Computed values

Ag6Au2Al (Immm) by PBEsol+D3(BJ) (remark: doubtful: it includes the strain energy of another functional's geometry) => mixing enthalpy with respect to I4/mmm Ag8Al and I4/mmm Au8Al -51.84 meV/atom